DFT results

| Crystal | Space group | System | Functional | Remark | Result |
|---|---|---|---|---|---|
| non-crystalline In-Ga oxide of metal composition In:Ga = 3:1 | - | O atom (bonded to 3 In and 1 Ga; 2.75 Å from the defect) at an O vacancy holding one H (charge -1; as H on metal; the missing O was bonded to 1 In and 2 Ga; nearest metals Ga at 1.8 Å, In at 2.0 Å, Ga at 2.7 Å, Ga at 3.0 Å and Ga at 3.5 Å) | LAK on r2SCAN geometries | such values missed their lab check; a learned potential made the glass; it may ionize in a larger cell; metals trap two of the electrons, and in HSE06 such forms are almost never as stable as charge +1 | quadrupole coupling C_Q of ¹⁷O 3.05 MHz |
| gas-phase reaction CH3NHCN → CH3NCN + H | - | - | CCSD(T)//PBE0-D3(BJ) | not checked against measurements | reaction enthalpy at 298 K 382.9 kJ/mol |
| amorphous phase of In-Ga-Zn-O with 2:1:2 cation stoichiometry | - | O atom (bonded to 2 In and 1 Zn; 3.37 Å from the defect) at interstitial H (charge -1; as a hydroxyl; nearest metals Zn at 2.3 Å, In at 2.5 Å, Zn at 2.5 Å, In at 2.6 Å and Ga at 2.7 Å) | r²SCAN | not checked against measurements; a learned potential made the glass; it may ionize in a larger cell; metals trap two of the electrons, and in HSE06 such forms are almost never as stable as charge +1; includes a lasting rearrangement of the glass; without the cell's charged background, about 0.2 eV higher per unit of positive charge; with the core hole its sign may differ | initial-state O 1s binding-energy shift (relative to its element's mean in the defect-free film) -0.38 eV; initial-state O 1s binding-energy shift (relative to the same atom without the defect) -0.13 eV |
| electron-induced fragmentation of gas-phase CN into C⁺, a neutral nitrogen atom and 2 outgoing electrons | - | parent molecule: cyano radical | B2GP-PLYP-D3(BJ)//ωB97X-D3(BJ) | not checked against measurements | thermochemical threshold energy at 0 K 18.78 eV |
| SiO2 on the polar faces of 4H-SiC | - | O atom (bonded to 2 Si at 1.62 Å with an angle of 166°; 2.3 Å from the defect's centre; 1.8 Å into the amorphous SiO2 from the interface at the C face (000-1) of 4H-SiC) at interstitial H (charge 0; spin moment 1 μB; 0.3 Å into the amorphous SiO2 from the interface at the C face (000-1) of 4H-SiC) in a stack | r2SCAN ΔSCF on HSE06 geometries | atoms' shifts narrowly missed their lab check; one small model of the interface; the mean of any spin-split line | core-level O 1s binding-energy shift (relative to the mean line inside the amorphous SiO2 without the defect) -0.36 eV |
| amorphous In-Ga oxide (In:Ga = 2:1) | - | O atom (bonded to 3 In and 1 Ga; 2.95 Å from the defect) at an O vacancy (charge +2; the missing O was bonded to 2 In and 1 Ga; nearest metals Ga at 1.8 Å, In at 2.5 Å, In at 2.6 Å, In at 2.9 Å and In at 3.4 Å) | HSE06 on r2SCAN geometries | such values missed their lab check; a learned potential made the glass; includes a lasting rearrangement of the glass | quadrupole coupling C_Q of ¹⁷O 2.01 MHz |
| bare W(110) surface | - | reaction Hf(NEtMe)4 → C12H31HfN4* + H* (by C-H scission; Hf(NEtMe)4 = tetrakis(ethylmethylamido)hafnium) at a full inhibitor layer of acetylacetone (enol) (bound by Hacac → C5H7O2* + ½ H2; 2.7 per nm²), 1.48 nm² cell, gas at 10 Pa | transition-state theory on rev-vdW-DF2//r2SCAN+rVV10 | not checked against measurements; a product has no bond to the surface, and might desorb; with estimated vibrations | log10 of the reverse rate constant in s⁻¹ (250 °C) -0.2 |
| GaAs | F-43m, #216 | Si substituting for As at an intrinsic stacking fault (ISF) on (111), charge -1 | PBEsol on rescaled r2SCAN geometries (VASP) | not checked against measurements; uncertain by about 0.005 eV from the potential step across the fault | segregation energy (on the site nearest the fault plane, negative if bound, from the side of the polar fault on which the guest's energy is lower) 0.025 eV; segregation energy (on the lowest site near the fault, negative if bound, from the side of the polar fault on which the guest's energy is lower) 0.008 eV |
| monoclinic HfO2 | - | F–H complex (F_i–H_i), charge 0, atom: F with 3 Hf at 2.11 to 2.46 Å and 6 O at 2.24 to 2.57 Å, part of the defect | r²SCAN | - | Bader charge of F (ground state) -0.79 e |
| O-deficient site (V_O) with added N close to the a-Al2O3/a-In3GaZn2O8 interface | - | 6.7 Å into the amorphous In3GaZn2O8 from interface 2 | HISS | one site in one model; the glass itself may hold the carrier; includes a wider rearrangement of the stack; the same calculation in HSE06 missed its lab check | transition level above valence band of amorphous In3GaZn2O8 (+1/-1) 2.49 eV |
| aqueous Si-N scission of SiF3-NHSiH3 (SiN cluster model) by 2 HF | - | 3 further explicit waters, etchant at 1 mol/L, its parts already together, associative path | PBE0-D3(BJ)/SMD//B3LYP-D4 | this method missed its lab check; in ωB97M-V/SMD it lies below a neighboring minimum, so is no barrier from that side | Gibbs energy of the second transition state relative to the separated reactants (H transfer, 25 °C) 5.4 kJ/mol |
| GaN | - | F–vacancy complex (FN–VGa), charge +2, spin 3/2, about Cs symmetry, nucleus: Ga with 4 N at 1.93 to 1.94 Å, 1.93 Å from the atom with the most spin, mean of 2 alike, the lower in isotropic coupling's size of 2 such | PBEsol on HSE06 geometries | a state with opposed spins is lower; the ground state is unsure; the isotropic part lacks core polarization | isotropic ⁶⁹Ga hyperfine coupling a -31.2 MHz; axial ⁶⁹Ga hyperfine coupling b (A∥ = a + 2b) -0.77 MHz |
| unimolecular gas-phase decomposition of Al(OH2) to Al + H2O | - | - | r2SCAN-D4//ωB97X-D3(BJ) | not checked against measurements; a structure keeps a stray imaginary mode; the neutral has a lower form | bond dissociation energy at 0 K 0.36 eV |
| calcium-doped Hf0.5Zr0.5O2 in the polar Pca2_1 phase, Ca on 3.12% of cation sites with compensating V_O on 1.56% of O sites | - | (111) film at -1% biaxial strain, one quasi-random Zr16Hf15CaO63 cell, single domain, axis 1 the long one and 3 along the polarization as counted from fluorite | PBEsol | not checked against measurements | elastic constant C11 385 GPa; elastic constant C22 381 GPa; elastic constant C33 374 GPa; elastic constant C23 131 GPa; elastic constant C13 128 GPa; elastic constant C12 159 GPa |
| otherwise H-covered Ge(001)-(2×1) with an in-plane strain of −1.5% | - | reaction Cl* + H* → HCl(g) (recombinative desorption; both atoms leave one Ge atom) with both atoms from the first of two neighbouring top atoms that aren't dimerised (GeH-Cl and GeH-H), 2.48 nm² cell | ωB97M-V//r2SCAN+rVV10 with a CCSD(T) cluster correction | not checked against measurements | reaction energy (to the separated products) 1.59 eV; reaction energy (to the adsorbed products, before desorption) 1.44 eV; desorption energy of the gaseous product 0.15 eV |
| reaction Ru(acac)2(CO)2* → Ru(acac)(CO)2* + acac* on Ru(0001) precovered with 1.3 acac per nm² | - | 1.59 nm² cell, acac: acetylacetonate | harmonic transition-state theory on optB88-vdW//rev-vdW-DF2 | the same calculation in rev-vdW-DF2 missed its lab check on clean surfaces' barriers; the barrier may be too high, as the path starts above the reactants' lowest state; the saddle is mainly another motion than the bond's breaking; may be too fast, as any rise to the separated fragments isn't counted | log10 of the forward rate constant in s⁻¹ (200 °C) 2.3; log10 of the forward rate constant in s⁻¹ (300 °C) 4.3; log10 of the forward rate constant in s⁻¹ (400 °C) 5.7 |